Formula & Case & Method & Remark & H–O bond length to the surface before the recoil [angstrom] & Bader charge on the kicked H atom before the kick [e] & Mean Bader charge on the bonded O neighbors before the kick [e] \\
\hline
a-HfO2 with OH at 6.7 per 100 Å² & recoil ejection of H from the surface, kick along the outward normal to the H atom, which has 1 H-O bond to the surface and is outermost, 1.19 nm² cell at 0 K & r2SCAN & a learned potential made the glass & 0.96 & 0.61 & -1.30 \\